Calculated properties

barium aluminum oxide Ba3Al4O9 (space group #2) by r2SCAN -> effective hole mass along a direction 6° from the a axis 5.0 m_0, effective hole mass at 12 degrees from the direction perpendicular to the a–c plane 20 m_0
intermetallic FePd2Pt (space group #123) by r2SCAN -> cell volume per atom 14.5 Å3/atom
TlScSnTe3 (space group P21/m), 119Sn Mössbauer spectrum by r2SCAN+rVV10 -> Sn Mössbauer isomer shift with respect to CaSnO3 or SnO2 2.83 mm/s, Sn Mössbauer ΔE_Q 0.71 mm/s, main component V_zz of the EFG tensor at Sn -7.89 ×10²¹ V/m², (V_xx − V_yy)/V_zz at the Sn site 0.76
intermetallic ScTaPt2Sn2 (space group #31) by r2SCAN -> compression modulus 147 GPa
BaPd2Au (space group R-3m) by r2SCAN -> unscreened Drude plasma energy 2.57 eV, minimum Drude plasma frequency over polarization directions 2.39 eV, lowest plasmon energy ħω_pl 23.42 eV, α_s (opaque sample) 49 %, luminous transmittance T_lum for a 10 nm thin film 25 %, width of the hyperbolic frequency range 0.00 eV
intermetallic Y2Au4CdIn (space group #123) by r2SCAN -> σ_abs/V for a small spherical nanoparticle in water at λ = 400–700 nm 31 μm²/μm³, σ_abs/V for a small spherical nanoparticle in water at λ = 700–1350 nm 3.1 μm²/μm³
silver zinc fluoride Ag7ZnF12 (space group #148) by r2SCAN -> stiffness matrix element C11 35.9 GPa, stiffness matrix element C12 17.3 GPa, stiffness matrix element C13 16.1 GPa, stiffness matrix element C33 30.0 GPa, stiffness matrix element C44 6.6 GPa, stiffness matrix element C14 0.9 GPa
TaWTeSe3 (space group Pm) by r2SCAN+rVV10 -> ∂E_g/∂p -25.1 meV/GPa, calculated dE_g/d ln V 0.89 eV, calculated change in the smallest direct energy gap per unit volumetric strain 0.82 eV, fractional change in magnetic moment per fractional change in volume 2.09, B 35.5 GPa